We ran HSE06 on TiFeTe (F4̄3m) and found that its theoretical smallest direct band-gap energy E_g,dir is 2.63 eV.
We ran HSE06 on CaGa₂O₇B₂ (R32) and found that its theoretical smallest direct band-gap energy E_g,dir is 5.79 eV.